Simulation summary

[PW91] WC-type MoN (11-20) surface (space group P-6m2), thickness t = 5.7 Å (remark: doubtful: it includes the strain energy of another functional's geometry): specific surface energy = 1.84 J/m^2